First-principles data

AgCsH4O5S in Cm / PBE / volume per atom 15.1 A^3/atom